First-principles data

compound & case & theory & remark & result \\
\hline
chlorinated monoclinic HfO2(-111), with 2.3 terminal Cl and 6.9 bridging Cl per nm² & one impact of a neutral 25 eV Ar atom, incident along the normal, on a line that passes 0.48 Å from Cl 1.1 Å above the top and 1.72 Å from Hf 0.6 Å below the top, slab at 0 K, at the moment of the greatest force on the projectile & r2SCAN molecular dynamics & one trajectory, not a mean & instantaneous force on the projectile 30.0 eV/Å; distance between the projectile and the nearest Cl atom 1.65 Å; depth of the incident particle beneath the highest host atom (negative when above) -2.46 Å; E_kin of the projectile 9.22 eV \\
adsorbate-free W(100) & one impact of a neutral 8 eV He atom, incident along the normal, on a line that passes 0.93 Å from W at the top and 1.44 Å from W 1.5 Å below the top, slab at 0 K, at the moment of the greatest force on the projectile & r2SCAN molecular dynamics & one trajectory, not a mean & instantaneous force on the projectile 20.5 eV/Å; distance between the projectile and the nearest W atom 1.35 Å; depth of the incident particle beneath the highest host atom (negative when above) -0.84 Å; E_kin of the projectile 3.13 eV \\